Calculated properties

crystal & system & functional & remark & result \\
\hline
silicon (110) passivated with hydrogen except at the sites involved & reaction GeH3SiH3(g) → GeH3* + SiH3* (dissociative adsorption) at two bonded surface atoms (bare Si and bare Si), 1.25 nm² surface cell & transition-state theory on rev-vdW-DF2//r2SCAN+rVV10 & r2SCAN+rVV10 missed its lab check on barriers; a lower path may exist & log10 of the rate of crossing the barrier in s⁻¹ (from the gas at 1 Torr, per free site, 400 °C) 0.2; log10 of the rate of crossing the barrier in s⁻¹ (from the gas at 1 Torr, per free site, 600 °C) 0.5; log10 of the rate of crossing the barrier in s⁻¹ (from the gas at 1 Torr, per free site, 800 °C) 0.7; log10 of the rate of crossing the barrier in s⁻¹ (from the gas at 1 Torr, per free site, 1000 °C) 0.9; log10 of the rate constant of crossing the barrier in s⁻¹ (from the adsorbed state, 400 °C) 7.7; log10 of the rate constant of crossing the barrier in s⁻¹ (from the adsorbed state, 600 °C) 8.8 \\
α-cristobalite SiO2(101) with 4.9 single silanols per nm² & etch step (*O)2Si(OH)2 + H2O(g) → (*O)Si(OH)3 + *OH (H2O breaking the Si-O back bond, with a neighbouring group of the surface as the proton's relay; once the site has reacted with 1 H2O), 1.63 nm² cell & transition-state theory on HSE06-D3(BJ)//r2SCAN+rVV10 with a CCSD(T) cluster correction & r2SCAN+rVV10 missed its lab check on barriers; a higher saddle may lie on the way & log10 of the rate of crossing the barrier in s⁻¹ (from the gas at 1 Torr, per free site, 25 °C) -23.9; log10 of the rate of crossing the barrier in s⁻¹ (from the gas at 1 Torr, per free site, 250 °C) -13.2; log10 of the rate of crossing the barrier in s⁻¹ (from the gas at 1 Torr, per free site, 600 °C) -7.5; log10 of the rate constant of crossing the barrier in s⁻¹ (from the adsorbed state, 25 °C) -23.3; log10 of the rate constant of crossing the barrier in s⁻¹ (from the adsorbed state, 250 °C) -8.5; log10 of the rate constant of crossing the barrier in s⁻¹ (from the adsorbed state, 600 °C) -0.6 \\